[HISS] SrGe3 in I4/mmm: DOS near EF (about ±0.4 eV) = 0.303 states/eV per atom